Calculated properties

diamond cubic Si, Se_Si-V_Si pair, charge 0, spin 1, about C3v symmetry, nucleus: Se with 3 Si at 2.43 Å, part of the defect, 3.71 Å from the atom with the most spin; HSE06 (remark: the ground state is unsure; the isotropic part lacks core polarization; in a test radical the isotropic part was over 25% off the all-electron value); principal ⁷⁷Se hyperfine value (smallest in size) -28.0 MHz; principal ⁷⁷Se hyperfine value (middle in size) -29.6 MHz; principal ⁷⁷Se hyperfine value (largest in size) -29.6 MHz